Formula & System & Method & Remark & log10 of the site-normalized net reaction rate in s⁻¹ at 150 °C, with competing channels neglected & log10 of the site-normalized net reaction rate in s⁻¹ at 250 °C, with competing channels neglected & log10 of the site-normalized net reaction rate in s⁻¹ at 350 °C, with competing channels neglected \\
\hline
amorphous HfO2 with 6.7×10¹⁴ OH/cm² & reaction Hf(NMe2)4 → HfC8H24N4(H)* (in which the surface's O-H bond parts, with what it took from the surface in brackets; Hf(NMe2)4 = tetrakis(dimethylamido)hafnium) at a full inhibitor layer of methanesulfonic acid (bound by MeSO3H + OH* → CH3SO3* + H2O; 4.2 per nm²), less one molecule per cell,, A = 1.19 nm², P = 10 Pa & transition-state theory on HSE06-D3(BJ)//r²SCAN+rVV10 & not checked against measurements; one patch of a glass that a learned potential made; the product can fall back, so it assumes a further step that takes 1 s; the reference layer relaxed to a lower form; with estimated vibrations & -8.5 & -10.8 & -12.4 \\